1. Na8Ba4Mg3Zn(PO4)8 in P-1: r2SCAN density ρ 3.99 g/cm^3, E_hull (compound itself excluded from the hull) 0 meV/atom, cohesion energy 5.27 eV atom⁻¹